Simulation summary

We ran r²SCAN on Sr3Pd2Sn4 in C2/m and found that its NN Pd–Sn separation is 2.73 Å, its NN Sr–Pd separation is 3.16 Å and its NN Sr–Sn separation is 3.20 Å.
When Nb3Mo3Al2 in R32 is calculated with r²SCAN, the real part of the dielectric function at 633 nm is 2.8 and the ε_2 at 633 nm is 27.
When CaIrGa3Al in Pmma is calculated with r²SCAN, the volume-specific absorption cross-section σ_abs/V of a small sphere in H₂O (400–700 nm) is 9.6 μm²/μm³ and the volume-specific absorption cross-section σ_abs/V of a small sphere in H₂O (700–1350 nm) is 4.8 μm²/μm³.
When Cs3MoF8 in Cmc21 is calculated with r²SCAN+U, the local magnetic moment on Mo is 0.57 μ_B.
When ZrFeAl in Imma is calculated with r²SCAN, the principal component of the electric field gradient at the aluminum site is 1.37 ×10²¹ V/m², the asymmetry parameter of the electric field gradient at Al is 0.65, the magnitude of e²qQ/h at the Al site is 4.86 MHz and the maximum aluminum nuclear quadrupole resonance (NQR) frequency is 1.36 MHz.
We ran r²SCAN+U+rVV10 on Tl2LaMnBr8 in P-1 and found that its ⟨q_Bader⟩(Tl) is 0.72 e, its ⟨q_Bader⟩(La) is 2.03 e, its ⟨q_Bader⟩(Mn) is 1.42 e and its ⟨q_Bader⟩(Br) is -0.61 e.
We ran r²SCAN on La2RuCu in Amm2 and found that its V/N is 23.8 A^3/atom.
We ran r²SCAN on BaZrSiO5 in C2/c and found that its ρ_calc is 4.86 g cm⁻³.
We ran r²SCAN on silver dithionate (AgSO3) in P21/c and found that its inverse volume compressibility is 14.9 GPa.
We ran r²SCAN on CrNi2Pd in P4/mmm and found that its local magnetic moment on Ni is 0.42 μ_B and its local magnetic moment on Pd is 0.10 μ_B.
We ran r²SCAN on La2Pd4Sn3Si in P-4m2 and found that its bulk modulus is 105 GPa.
We ran r²SCAN+U on Fr2NaMo3F12 in R-3m and found that its hole effective mass in the ab plane is 4.9 m_0 and its hole effective mass along c is 46 m_0.
We ran r²SCAN on CaMg5Pd2 in Immm and found that its optical reflectivity R at 450 nm is 70 %, its optical reflectivity R at 550 nm is 79 %, its optical reflectivity R at 633 nm is 82 % and its optical reflectivity R at 650 nm is 83 %.
When SrPdAg4 in F-43m is calculated with r²SCAN, the principal component of the electric field gradient at the strontium site is 0.00 ×10²¹ V/m², the principal component of the electric field gradient at the palladium site is 0.00 ×10²¹ V/m², the principal component of the electric field gradient at the silver site is -9.90 ×10²¹ V/m² and the asymmetry parameter of the electric field gradient at Ag is 0.00.
We ran r²SCAN on Ba4Au3Ge in Pmm2 and found that its interband contribution to ε_2 at 0.5 eV is 43, its interband contribution to ε_2 at 0.75 eV is 28, its interband contribution to ε_2 at 1 eV is 20, its interband contribution to ε_2 at 1.25 eV is 16, its interband contribution to ε_2 at 1.5 eV is 16 and its interband contribution to ε_2 at 2 eV is 10.
When Sc5Rh2 in Ibam is calculated with r²SCAN, the 3d-projected electron count per Sc site in the occupied bands is 1.8, the centre of gravity of the occupied Sc 3d states with respect to the Fermi energy is -1.64 eV, the 4d-projected electron count per Rh site in the occupied bands is 8.4 and the centre of gravity of the occupied Rh 4d states with respect to the Fermi energy is -2.78 eV.